DFT results

CoCrO4 in Cmcm, (010) in-plane biaxial strain of +1.6% | MACE-MPA-0 (machine-learned potential) | E_strain 2.733 meV/atom | mean in-plane stress σ_∥ (positive = tensile) 2.050 GPa
Sc5AlN6 in C2/m, (001)-plane biaxial strain: +1.6%, cell clamped out of plane | PET-OMAD-S (machine-learned potential) | E_strain 8.099 meV/atom | mean in-plane stress σ_∥ (positive = tensile) 7.276 GPa
WCrSi4 in Cmmm, (001) in-plane biaxial strain of +1.6% | LDA (remark: doubtful) | E_strain 10.70 meV/atom
In2GeSiO7 in Cm, (001)-plane biaxial strain: +2%, cell clamped out of plane | PBEsol (remark: doubtful) | E_strain 7.883 meV/atom
ordered Sc0.75Al0.25N in Pmmm, (100) in-plane biaxial strain of -0.75% | r2SCAN | E_strain 2.165 meV/atom | mean in-plane stress σ_∥ (positive = tensile) -4.004 GPa
W2S3Se in P3m1, +2% uniaxial strain along [11-20] | PET-OMAD-S+D3(BJ) (machine-learned potential) | E_strain 4.617 meV/atom | σ_uniaxial (tensile > 0) 4.387 GPa
W2Mo in Fmmm, ε_[010] = +1.5%, uniaxial | r2SCAN (remark: doubtful) | E_strain 4.567 meV/atom
Mg2AsBr in R-3m, +0.5% biaxial strain in the (10-10) plane | PET-OMAD-S (machine-learned potential) | E_strain 0.166 meV/atom | mean in-plane stress σ_∥ (positive = tensile) 0.268 GPa